Formula & Space group & Functional & Formation energy [eV per atom] \\
\hline
Al$_{15}$TlAs$_{16}$S$_{48}$ & Cm, #8 & optB86b-vdW & -0.58 \\